ABC-type thermal ALD of Pt on Pt(111) (A = Pt(CH3)2(CO)2, B = HI, C = H2), doses: 10 Pa for 2 s then 100 Pa for 10 s then 100 Pa for 10 s, with 5 s purges | a mean-field microkinetic model on rev-vdW-DF2 (worse than guessing on published processes) (remark: this model missed its lab check; the model has no sink for the precursor's carbon, so any that stays limits growth; no sign that the precursor is stable; saturation is unsure, as dense layers rebuild the surface; the precursor may go on decomposing, so the real window may end far lower; the film may be impure; by-products leave only because the model's crowding weakens their binding) | ALD window upper limit (scan range 50–400 °C): 400 °C